Computed values

r2SCAN+rVV10//rev-vdW-DF2 gives the CHCHCC(C)O adsorbate on Ir(211) (remark: the same calculation in rev-vdW-DF2 missed its lab check) a formation energy (against CH4(g), H2O(g) and H2(g)) of 6.00 eV.
r2SCAN+rVV10 predicts that monoclinic (P21/c) HfO2 with Ta on 12.5% of the cation sites and compensating vacancies on 3.12% of the cation sites (stress-free, one quasi-random Hf27Ta4O64 cell) has a monoclinic angle of 99.3 degrees and a volume per cation site of 33.90 Å³.
transition-state theory on rev-vdW-DF2//r2SCAN+rVV10 predicts that the reaction AsH3(g) + Cl* → AsH2* + HCl(g) (exchange with a surface group; the two bonds swap partners) at a surface Si atom on Cl-terminated Si(001)-(2×1) (cell area 2.36 nm²) (remark: not checked against measurements) has a log10 of the rate of crossing the barrier in s⁻¹ (from the gas at 1 Torr, per free site, 400 °C) of -4.7, a log10 of the rate of crossing the barrier in s⁻¹ (from the gas at 1 Torr, per free site, 600 °C) of -3.0, a log10 of the rate of crossing the barrier in s⁻¹ (from the gas at 1 Torr, per free site, 800 °C) of -1.8 and a log10 of the rate of crossing the barrier in s⁻¹ (from the gas at 1 Torr, per free site, 1000 °C) of -1.0.
r2SCAN with a full core hole predicts that an O atom (neighbours Zn at 1.95 Å (which has 4 O), Zn at 1.96 Å (4 O), Zn at 1.98 Å (4 O), In at 2.30 Å (5 O)) in amorphous mixed oxide of indium, gallium and zinc in the atomic proportions 5:1:6 (melt-quench model no. 4, without defects, 1 eV smearing, energy calibration from the experimental ZnO peak position) (remark: not checked against measurements; a learned potential made the glass) has a peak cross-section of the O K-edge absorption (1st of 2 peaks) of 1.15 Mb and a peak cross-section of the O K-edge absorption (2nd of 2 peaks) of 0.37 Mb.